| Crystal | Space group | System | Theory | Remark | Result |
|---|---|---|---|---|---|
| PdRh2 | Immm | - | DFT-PBEsol | - | resistivity at 300 K 9.7 μΩ cm |
| Ni5Ge | P-1 | - | SevenNet-l3i5 (machine-learned potential) | - | highest zone-centre vibration of the computed cell 276.0 cm⁻¹ |
| BaBeSbH | P3m1 | - | DFT-PBEsol | - | lowest optical phonon at the zone centre (negative if imaginary) 111.0 cm⁻¹; mean electronic relative permittivity 10.45; long-wavelength refractive index (mean over directions) 3.233; birefringence (extraordinary less ordinary index) -0.291 |
| CaHOF | R3m | -0.8% biaxial strain parallel to (0001) | r2SCAN+D4 | without LO-TO splitting | highest zone-center phonon frequency 3667 cm⁻¹ |
| Hf2CoPdGe2 | P3m1 | - | DFT-PBEsol | - | elastic constant C33 216.5 GPa; elastic constant C44 86.17 GPa; Drude plasma energy (mean over directions) 2.444 eV; Drude plasma energy (in the basal plane) 2.836 eV; Drude plasma energy (along c) 1.356 eV; resistivity times mean free path, ρλ (mean over directions) 23.68 10⁻¹⁶ Ω m² |
| ordered Mg0.5Zn0.5Se | P3m1 | - | hybrid DFT (HSE06) | - | theoretical band gap 2.75 eV |
| Sn5SSe4 | C2/m | - | GAM | - | formation energy -0.30 eV per atom |
| ordered YCl1.5I1.5 | P-6 | - | PET-MAD-S 1.6 (machine-learned potential) | doubtful: it relaxed to a cell whose proportions differ from the given one's by over 8%; without LO-TO splitting | highest zone-center phonon frequency 269 cm⁻¹ |
| Ti5Pt3 | Cmmm | - | hybrid DFT (HSE06) | - | theoretical band gap 0.00 eV |
| Cs2Ni2CoS4 | Fmmm | - | MACE-MPA-0 (machine-learned potential) | doubtful: it relaxed to a cell whose proportions differ from the given one's by over 8% | shear modulus (Hill average) 10.82 GPa; Young's modulus (Hill average) 27.89 GPa; highest zone-centre vibration of the computed cell 349.4 cm⁻¹; Poisson's ratio (Hill average) 0.289; longitudinal speed of sound in a polycrystal 3.046 km/s; transverse speed of sound in a polycrystal 1.659 km/s |
| ordered Rb0.5Cs0.5ZnAs0.5P0.5 | C2/m | - | hybrid DFT (HSE06) | - | volume 28.9 Å³ per atom |
| Ti2GeC | R3m | - | DFT (r2SCAN) | without LO-TO splitting | highest zone-center phonon frequency 632 cm⁻¹ |
| HfZr3Se6Te2 | P3m1 | -0.75% biaxial strain in the (0001) plane | rVV10 | - | volume 27.0 Å³ per atom |
| KSrRhH6 | F-43m | +2% biaxial strain parallel to (110) | DFT (r2SCAN) | - | static dielectric constant 8.2 |
| zircon-type calcium chromate | - | - | PET-OMAD-S (machine-learned potential) | without LO-TO splitting | highest zone-center phonon frequency 924 cm⁻¹ |
| Li3Te2 | P-3m1 | - | HISS | - | theoretical band gap 0.00 eV |
| Sc4NiPt3Sb4 | P-43m | - | PET-OMAD-S (machine-learned potential) | - | shear modulus (Hill average) 56.34 GPa; Young's modulus (Hill average) 145.2 GPa; highest zone-centre vibration of the computed cell 258.0 cm⁻¹; energy of mixing from ScPtSb and ScNiSb in the F-43m structure 5.873 meV/atom; Poisson's ratio (Hill average) 0.289; longitudinal speed of sound in a polycrystal 4.615 km/s |
| K2GaH5 | P4/mmm | - | AFQMC | - | cohesive energy 2.204 eV/atom |
| NiCu2Pt | P4/mmm | at the lattice parameters of NiCu2In | DFT (r2SCAN) | - | mean distance to the nearest neighbour 2.620 Å; mean distance from the Pt site to its 12 nearest neighbours 2.666 Å |
| ZrSe2I2 | C2/m | - | HSE06+D3 | - | lowest optical phonon at the zone centre (negative if imaginary) 42.91 cm⁻¹ |
| Y2SiS | R-3m | - | DFT-PBEsol | - | formation energy -1.47 eV per atom |
| MgPbF6 | R-3 | at the lattice parameters of CdPbF6 | DD-RSH-CAM | - | theoretical smallest direct gap 9.293 eV |
| ordered In0.5Al0.25Ga0.25Sb0.25As0.75 | Cm | - | SevenNet-0+D3(BJ) (machine-learned potential) | - | formation energy -0.21 eV per atom |
| TiNbC2 | R3m | - | DFT-PBEsol | - | formation energy -0.58 eV per atom |